Simulation summary

Formula	Symmetry	Case	Theory	Result
LaH2F	P6/mmm	-3% axial strain in the [11-20] direction	SevenNet-l3i5+D3(BJ) (machine-learned potential)	E_strain 5.370 meV per atom; applied uniaxial stress (σ > 0 for tension) -3.582 GPa
lanthanum titanium gallium oxide La2TiGaO6	P4/mmm	-	PBE	density of states at the Fermi energy 0.300 states/eV per atom; maximum spin magnetic moment on a single atom 0.547 μB